Crystal & Symmetry & Case & Functional & Remark & Calculated smallest direct gap [eV] \\
\hline
PbCdI4 & P3m1 & +3.6% biaxial strain in the (0001) plane, other dimensions held & HSEsol & doubtful: the step to a band edge, which was taken from another method's bands, may not hold here & 2.919 \\
K2TaNbO6 & P4mm & - & HSE06@PBE & - & 4.285 \\